1. monoclinic C2H8Cl2CuN4(1 1 -1) surface (#15), outermost layer 3 N, subsurface H2N: r2SCAN+rVV10 specific surface energy 0.21 J m-2
2. Ti5CuSb2 (I4/mcm), (101) surface, ending in Ti over Sb: r2SCAN specific surface energy 1.53 J m-2
3. monoclinic Mg3MnO2(BO3)2(1 1 -1) surface (#12), outermost layer O, subsurface O and O: r2SCAN+U specific surface energy 1.03 J m-2
4. tetragonal Y2MnO4(AsO4) (#119), (1 0 0) surface, outermost layer 2 O, subsurface Y2MnO4As: r2SCAN+U specific surface energy 0.65 J m-2
5. monoclinic Sn2OF2(0 1 0) surface (#12), outermost layer Sn, subsurface 2 F: r2SCAN+rVV10 specific surface energy 0.26 J m-2
6. tetragonal Cd2TeSe(1 0 2) surface (#122), outermost layer Cd, subsurface Cd2Te2Se2: r2SCAN+rVV10 specific surface energy 0.41 J m-2
7. monoclinic yttrium magnesium hafnium oxide (Y2MgHfO6) (#14), (0 1 0) surface, outermost layer 2 O, subsurface YO: r2SCAN specific surface energy 1.52 J m-2
8. alpha-SnSe(1 0 1) surface (#62), outermost layer a half layer of Sn, subsurface Sn: r2SCAN+rVV10 specific surface energy 0.38 J m-2
9. cubic Zn2Ge3O8(1 0 0) surface (#212), outermost layer a half layer of Zn, subsurface Ge3O8, 2 Zn, Ge3O8, 2 Zn, Ge3O8 and 2 Zn: r2SCAN specific surface energy 1.20 J m-2
10. defect chalcopyrite HgAl2Te4(1 0 0) surface, outermost layer Te, subsurface a half layer of Te and HgAl2: r2SCAN+rVV10 specific surface energy 0.50 J m-2
11. orthorhombic manganese telluride (MnTe2) (#58), (0 1 0) surface, outermost layer Te, subsurface Mn: r2SCAN specific surface energy 0.33 J m-2
12. tetragonal yttrium germanide (YGe) (#141), (1 0 1) surface, outermost layer Y, subsurface Ge and Y: r2SCAN specific surface energy 1.30 J m-2
13. tetragonal intermetallic Ca5Ga3(0 0 1) surface (#140), outermost layer a half layer of Ga, subsurface 2 Ca: r2SCAN specific surface energy 0.65 J m-2
14. rhombohedral intermetallic Mg13Ir3(11-20) surface (#167), outermost layer a half layer of Mg, subsurface 2 Mg: r2SCAN specific surface energy 1.00 J m-2
15. trigonal barium magnesium antimonide (BaMg2Sb2) (#164), (0001) surface, outermost layer Mg, subsurface Sb: r2SCAN+rVV10 specific surface energy 0.66 J m-2
16. orthorhombic calcium aluminum silicide (Ca3Al2Si2) (#71), (0 0 1) surface, outermost layer Ca, subsurface Si: r2SCAN specific surface energy 0.56 J m-2
17. Al5C3N (P63mc), (21-30) surface, ending in Al3CN over Al4C4: r2SCAN specific surface energy 1.83 J m-2
18. RuAsTe (P21/c), (100) surface, ending in Te over Ru: r2SCAN specific surface energy 0.87 J m-2
19. FeB-type YCu (Pnma), (100) surface, ending in Y over Cu: r2SCAN specific surface energy 1.31 J m-2
20. hexagonal cesium niobium bromide (Cs3Nb2Br9) (#194), (10-11) surface, outermost layer Br, subsurface Cs: r2SCAN+rVV10 specific surface energy 0.23 J m-2
21. orthorhombic Mg2(BO3)F(2 1 0) surface (#62), outermost layer O2F, subsurface O: r2SCAN specific surface energy 0.83 J m-2
22. monoclinic lanthanum copper molybdenum oxide (La4Cu3MoO12) (#11), (0 0 1) surface, outermost layer O, subsurface La2MoO5: r2SCAN specific surface energy 0.82 J m-2
23. A15 V3Au (Pm-3n), (100) surface, ending in half a plane of V over V2Au: r2SCAN specific surface energy 2.40 J m-2
24. CdZr4(PO4)6 (R-3), (0001) surface, ending in Zr over 3 O: r2SCAN specific surface energy 0.84 J m-2